Simulation summary

| Crystal | Symmetry | Method | Shear modulus [GPa] | Young's modulus [GPa] |
|---|---|---|---|---|
| Hf4Ge2Si4SbTe | Amm2 | r2SCAN+rVV10 | 77 | 190 |